First-principles data

## Ba2FeLi in R3m
r2SCAN meta-GGA results
remark: not the ground state; doubtful: the run may have ended in a false, metastable or unconverged electronic or spin state
density of electronic states g(E) within roughly 0.2 eV on either side of the Fermi level: 0.972 states/eV per atom
mean carrier speed at the Fermi energy: 2.238 10⁵ m/s
spin polarization near EF: -21.67 %

## NbCu in P4/mmm
r2SCAN meta-GGA results
density of electronic states g(E) within roughly 0.2 eV on either side of the Fermi level: 0.839 states/eV per atom
mean carrier speed at the Fermi energy: 5.178 10⁵ m/s
isotropically averaged Drude plasma energy: 7.449 eV
ħω_p,ab: 8.283 eV
Drude plasma energy ħω_p along the c axis: 5.410 eV
directionally averaged resistivity–mean free path product: 5.909 10⁻¹⁶ Ω m²